amorphous InGaZnO4, O atom (bonded to 1 In and 2 Ga; to 2 In and 1 Ga without the defect; 2.94 Å from the defect) at interstitial H (charge -1; as a hydroxyl; nearest metals Ga at 2.5 Å, Ga at 2.7 Å, In at 2.7 Å, Zn at 2.7 Å and Ga at 2.8 Å) by HSE06 on r2SCAN geometries (remark: such values missed their lab check; a learned potential made the glass; it may ionize in a larger cell; metals trap two of the electrons, and in HSE06 such forms are almost never as stable as charge +1; includes a lasting rearrangement of the glass) => quadrupole coupling C_Q of ¹⁷O 4.73 MHz